Calculated properties

Q: What does optB88-vdW//rev-vdW-DF2 give for the reaction SiH2I2* → SiH2I* + I* on Si-terminated Mo3Si(110) precovered with 3.0 CO per nm² (1.35 nm² cell) (remark: the same calculation in rev-vdW-DF2 missed its lab check on clean surfaces' barriers)?
A: The energy of the transition state relative to the gas-phase reactant is -1.52 eV and the energy of the transition state less that on the clean surface, both relative to the gas is 0.06 eV.

Task: estimate the r2SCAN molecular dynamics result for one impact of a neutral 25 eV H atom on rearranged form of amorphous Si3N4 with F and NH (incident along the normal, aimed at a point 0.1 Å from the highest Si atom, on a line that passes 0.69 Å from F 0.6 Å above the top and 0.10 Å from Si 0.8 Å below the top, slab at 0 K, depths below the host's highest atom, negative above it) (remark: one trajectory, not a mean; a learned potential made the glass).
Answer: depth of the projectile (at 6.1 fs) 0.18 Å, depth of the projectile (at 7.1 fs) 0.39 Å, depth of the projectile (at 9.1 fs) 0.60 Å, depth of the projectile (at 11.8 fs) 0.57 Å, depth of the projectile (at 14.9 fs) -0.74 Å and depth of the projectile (at 16.9 fs) -1.66 Å

Task: estimate the HSE06 ΔSCF on r2SCAN+rVV10 geometries result for an O atom (in CH3O2; bonded to C, and to Si of the surface) of reacted HCOOH (turned into CH3O2 (with H from the slab, on Si)) on Si(110) with a full monolayer of H, one bound to each top Si atom (coverage 0.80 per nm²) (remark: not checked against measurements; other products may be lower).
Answer: core-level O 1s binding-energy shift (relative to O bonded to C in gaseous HCOOH) -2.50 eV

Q: What does r²SCAN give for a Ga atom (bonded to 4 O; 3.86 Å from the defect) at an O vacancy holding one H (charge -1; as H on metal; the missing O was bonded to 1 In, 1 Ga and 1 Zn; nearest metals Zn at 1.9 Å, Ga at 1.9 Å, In at 2.2 Å, Ga at 3.2 Å and In at 3.7 Å) in amorphous In-Ga-Zn oxide (In:Ga:Zn = 3:2:1) (remark: not checked against measurements; a learned potential made the glass; metals trap two of the electrons, and in HSE06 such forms are almost never as stable as charge +1; without the cell's charged background, about 0.2 eV higher per unit of positive charge; with the core hole its sign may differ)?
A: The initial-state Ga 1s binding-energy shift (relative to its element's mean in the defect-free film) is -0.05 eV and the initial-state Ga 1s binding-energy shift (relative to the same atom without the defect) is -0.21 eV.

Task: estimate the r2SCAN+rVV10 result for the reaction O-Ta(NMe2)4* + H2O → O-Ta(NMe2)3(OH)* + HNMe2 (co-reactant's ligand exchange; following O-H* + Ta(NMe2)5 → O-Ta(NMe2)4* + HNMe2; the grafted Ta is bonded to one O and one OH of the surface) on hydroxylated monoclinic HfO2(-111) with 2.3×10¹⁴ cm⁻² terminal and 2.3×10¹⁴ cm⁻² bridging OH groups (1.31 nm² cell) (remark: this method missed its lab check on barriers; a barrierless path may exist; the barrier may be largely the molecule's release from another site).
Answer: activation barrier (from the adsorbed state) 1.24 eV, transition-state energy (relative to the separated reactants) 0.15 eV and reverse barrier (from the adsorbed products) 0.58 eV

Task: estimate the HSE06 on r2SCAN geometries result for an In atom (neighbours O at 2.07, 2.07, 2.12 and 2.17 Å; H at 1.88 Å; nearest metal In at 3.14 Å; 1.88 Å from the defect) at an O vacancy holding one H (charge +1; as H on metal; the missing O was bonded to 3 In; nearest metals In at 2.1 Å, In at 2.2 Å, In at 2.5 Å, Zn at 3.1 Å and Zn at 3.1 Å) in amorphous In-Zn oxide (In:Zn = 2:1) (remark: such values missed their lab check, which had only other elements; a learned potential made the glass).
Answer: quadrupole coupling C_Q of ¹¹⁵In 179 MHz and field-gradient asymmetry η 0.16

Task: estimate the r²SCAN result for P_i in amorphous W2C (relaxed from the largest voids, mean over sites) (remark: a learned potential made the glass).
Answer: Bader charge of P (at the easiest hop's saddle) -0.69 e, Bader volume of P (at the easiest hop's saddle) 14.3 Å³, magnetic moment of P (at the easiest hop's saddle) 0 μB and distance from P to its nearest atom (at the easiest hop's saddle) 2.12 Å

Task: estimate the RPBE//rev-vdW-DF2 result for the reaction 5 MoOCl4(g) + 26 SiH3Cl(g) → Mo5Si3(s) + 5 SiCl4(g) + 13 SiCl2(g) + 5 SiO(g) + 39 H2(g) (remark: this method missed its lab check, putting depositions too far uphill).
Answer: electronic reaction energy 10.02 eV, reaction free energy with each gas at 1 bar (200 °C) -9.52 eV, reaction free energy with each gas at 1 bar (300 °C) -13.15 eV and reaction free energy with each gas at 1 bar (400 °C) -16.81 eV

Task: estimate the RPBE//r2SCAN+rVV10 result for the reaction O-SnI3* + H2O → O-SnI2(OH)* + HI (co-reactant's ligand exchange; following O-H* + SnI4 → O-SnI3* + HI; the grafted Sn is bonded to one O and one OH of the surface) on hydroxylated rutile SnO2(110), with 4.7 terminal OH and 4.7 bridging OH per nm² (1.29 nm² cell) (remark: not checked against measurements; sensitive to the slab's thickness).
Answer: adsorption energy before reaction (negative if bound) -0.14 eV, reaction energy (from the separated reactants to the separated products) 0.69 eV, reaction energy (from the separated reactants to the separated products, at the best site found) 0.52 eV, reaction energy (from the separated reactants to the adsorbed products, before desorption) 0.77 eV and desorption energy of the gaseous product -0.08 eV

Task: estimate the LAK on r2SCAN geometries result for a Zn atom (bonded to 4 O; 2.49 Å from the defect) at interstitial H (charge -1; as a hydroxyl; nearest metals Zn at 2.5 Å, Zn at 2.6 Å, Zn at 2.6 Å, Ga at 2.7 Å and In at 2.7 Å) in In-Ga-Zn oxide (amorphous, 2:1:3 metal atomic ratio) (remark: such values missed their lab check; a learned potential made the glass; it may ionize in a larger cell; metals trap two of the electrons, and in HSE06 such forms are almost never as stable as charge +1; the sign means little, as η is near 1).
Answer: quadrupole coupling C_Q of ⁶⁷Zn 16.2 MHz

Task: estimate the HSE result for a defect pair of Ca substituting for Al and an Al vacancy in wurtzite AlN (net spin 2 μB at charge -2 and 1 μB at charge -3, in a metastable form at charge -2) (remark: the pair isn't bound at some charges; such values missed their lab check).
Answer: relaxation energy (charge -2, from the geometry of charge -3) 0.64 eV, Huang Rhys factor (charge -2, from the geometry of charge -3) 10, effective phonon energy (charge -2, along the -2/-3 configuration coordinate) 52 meV, relaxation energy (charge -3, from the geometry of charge -2) 0.78 eV, Huang Rhys factor (charge -3, from the geometry of charge -2) 12 and effective phonon energy (charge -3, along the -2/-3 configuration coordinate) 56 meV

Q: What does rev-vdW-DF2 give for the band of the O-H stretch of weakly hydrogen-bonded OH bonded to Si (the higher in wavenumber of 2 such; 3 modes per cell) at the reacting site before the step O-HfCl3* + Me2NNH2 → O-HfCl2(NHNMe2)* + HCl (earlier: HfCl4 binds at O-H and loses Cl as HCl) on α-cristobalite SiO2(101) with 4.9 single silanols per nm² (1.6 nm² cell) (remark: not checked against measurements)?
A: The infrared intensity (per cell, field normal to the surface) is 77 km/mol.